Simulation summary

GGA-PBEsol predicts that monoclinic Cu2SiS3 ((001) biaxial strain, ε = +3%) has a volume of 17.7 Å³ per atom.

GGA-PBEsol gives Zn2Ag2CaBa in No. 164 a formation energy from the elements of -0.25 eV per atom.

r2SCAN+D3(BJ)-ATM predicts that AgRhS2 in P-3m1 has a lowest zone-centre optic mode frequency (negative when imaginary) of 36.59 1/cm.

r²SCAN predicts that FeMnSi4 in No. 123 has a DOS within ~0.4 eV of E_F of 0.371 states/eV per atom, an electron spin polarization in an energy window around E_F of -14.96 % and a maximum spin magnetic moment on a single atom of 0.760 μ_B.

PET-MAD-S 1.6 (machine-learned potential) gives Ag2RbFrTe2 in No. 164 (cell parameters taken from FrKAg2Te2) (remark: without LO-TO splitting) a highest Γ-point phonon frequency of 130 1/cm.

HSEsol predicts that Ga2InP3 in No. 119 ((001) biaxial strain, ε = -3%) has a calculated electronic band gap of 1.87 eV.

optB88-vdW gives ZrAuCl6 in P-1 (-1% biaxial strain in the (010) plane) a DOS within ~0.2 eV of E_F of 0.570 states/eV per atom, a strain-induced change in total energy of 1.010 meV per atom and an avg. in-plane stress (+ = tension) of -0.676 GPa.

GGA-PBEsol predicts that Si7C in No. 38 has a volume of 17.3 Å³ per atom.